Compound & Symmetry & Theory & Compressional wave speed in the polycrystal [km s⁻¹] & Transverse elastic wave velocity v_t of the polycrystalline material [km s⁻¹] & Debye temperature (T_D) derived from the elastic tensor [K] \\
\hline
zincblende magnesium telluride & - & r2SCAN+rVV10, from the elastic constants & 3.85 & 1.87 & 192 \\
Ti3C2P & P6_3/mmc, no. 194 & r2SCAN, from the elastic constants & 9.34 & 5.57 & 804 \\